First-principles data

| formula | symmetry | case | method | result | experimental value |
|---|---|---|---|---|---|
| Nb2Ti2CN3 | Pm | on the lattice of Nb2W2CN3 | r2SCAN meta-GGA | average DOS within approximately ±0.2 eV of the Fermi level 0.391 states/eV per atom; spin polarization near the Fermi level 27.66 %; largest local spin magnetic moment μ_spin 0.528 μ_B | - |
| rock-salt CaO | Fm-3m | -0.8% biaxial strain in the (111) plane | DFT-LDA | calculated direct gap Eg,dir 3.779 eV | unstrained CaO (NaCl structure, Fm-3m): smallest direct gap 6.88 eV (2 K, at X) |